Simulation summary

a two-atom system of uncharged Nb and I in free space (collision treated classically, repulsive wall only, lowest state found, as a function of relative translational energy) was studied in scalar-relativistic MP2 (remark: not checked against measurements), where its cross section for momentum transfer at an energy of 100 eV equals 5.68 Å², its cross section for momentum transfer at an energy of 300 eV equals 3.55 Å², its cross section for momentum transfer at an energy of 1000 eV equals 1.92 Å² and its cross section for momentum transfer at an energy of 3000 eV equals 1.04 Å². a two-atom system of uncharged Ar and Ti in free space (collision treated classically, repulsive wall only, lowest state found, as a function of relative translational energy) was studied in scalar-relativistic ωB97M-V (remark: not checked against measurements), where its cross section for momentum transfer at an energy of 100 eV equals 3.48 Å², its cross section for momentum transfer at an energy of 300 eV equals 1.97 Å², its cross section for momentum transfer at an energy of 1000 eV equals 0.943 Å² and its cross section for momentum transfer at an energy of 3000 eV equals 0.421 Å². Within scalar-relativistic MP2, a two-atom system of uncharged K and Cu in free space (collision treated classically, repulsive wall only, lowest state found, as a function of relative translational energy) (remark: not checked against measurements) is found to have a cross section for momentum transfer at an energy of 100 eV of 3.19 Å², a cross section for momentum transfer at an energy of 300 eV of 1.88 Å², a cross section for momentum transfer at an energy of 1000 eV of 1.01 Å² and a cross section for momentum transfer at an energy of 3000 eV of 0.492 Å². Within scalar-relativistic MP2, a two-atom system of uncharged N and Ba in free space (collision treated classically, repulsive wall only, lowest state found, as a function of relative translational energy) (remark: not checked against measurements; less sure, as one determinant describes the pair poorly) is found to have a cross section for momentum transfer at an energy of 3000 eV of 0.393 Å². Within scalar-relativistic MP2, a two-atom system of uncharged Al and Ca in free space (collision treated classically, repulsive wall only, lowest state found, as a function of relative translational energy) (remark: not checked against measurements; less sure, as one determinant describes the pair poorly) is found to have a cross section for momentum transfer at an energy of 3000 eV of 0.325 Å². an isolated pair of neutral Br and Kr atoms (lowest electronic state found, classical scattering by the repulsive part of the potential, by centre-of-mass energy) was studied in scalar-relativistic LDA (remark: not checked against measurements), where its cross section for momentum transfer at an energy of 100 eV equals 4.68 Å², its cross section for momentum transfer at an energy of 300 eV equals 2.81 Å², its cross section for momentum transfer at an energy of 1000 eV equals 1.47 Å² and its cross section for momentum transfer at an energy of 3000 eV equals 0.773 Å². an isolated pair of neutral Pt and Pb atoms (lowest electronic state found, classical scattering by the repulsive part of the potential, by centre-of-mass energy) was studied in scalar-relativistic r2SCAN (remark: not checked against measurements), where its cross section for momentum transfer at an energy of 100 eV equals 6.10 Å², its cross section for momentum transfer at an energy of 300 eV equals 4.09 Å², its cross section for momentum transfer at an energy of 1000 eV equals 2.41 Å² and its cross section for momentum transfer at an energy of 3000 eV equals 1.39 Å². a two-atom system of uncharged Mo and Bi in free space (collision treated classically, repulsive wall only, lowest state found, as a function of relative translational energy) was studied in scalar-relativistic ωB97M-V (remark: not checked against measurements), where its cross section for momentum transfer at an energy of 100 eV equals 5.90 Å², its cross section for momentum transfer at an energy of 300 eV equals 3.74 Å², its cross section for momentum transfer at an energy of 1000 eV equals 2.12 Å² and its cross section for momentum transfer at an energy of 3000 eV equals 1.18 Å².